Computed values

According to DFT-r2SCAN, Tl4RhRu3O14 (R-3m) has a gain of a non-collinear order over the lowest collinear one of 4.4 meV per magnetic atom, a gain of a non-collinear order with the crystal held of 7.3 meV per magnetic atom, a gain of a non-coplanar order over the lowest flat or collinear one of 0.0 meV per magnetic atom, a gain of the lowest order found, collinear or not, over the try's own of 4.4 meV per magnetic atom, an angle between the nearest spins that lie on no one line of 120 ° and a net moment per magnetic atom with spins free to turn of 0.00 μB.

According to r²SCAN+U, Ni16CoSi7O32 (Cm) has a gain of a non-collinear order over the lowest collinear one of 0.0 meV per magnetic atom, a gain of a non-collinear order with the crystal held of 0.0 meV per magnetic atom, a gain of a non-coplanar order over the lowest flat or collinear one of 0.0 meV per magnetic atom, a gain of the lowest order found, collinear or not, over the try's own of 0.0 meV per magnetic atom, a net moment per magnetic atom with spins free to turn of 0.00 μB and a magnetisation with spins free to turn of 0.00 T.